Simulation summary

crystal & space group & system & functional & remark & electron affinity (EA) [eV] & observed \\
\hline
HgGeSe(010) & P2$_{1}$/m & 4.0 Å film & PBEsol & - & 4.0 & - \\
LaCO & C2/m & (010) surface, 7.9 Å film & LDA & - & 2.1 & - \\
SnSe2 & R-3m & sheet, 2 layers & HSE06+D3 & - & 5.2 & SnSe2 (P-3m1): electron affinity = 5.18 eV (n-type) \\
ordered CrSeCl$_{0.5}$I$_{0.5}$ & Pmm2 & 2D slab, 2 layers & HSEsol & doubtful & 6.3 & - \\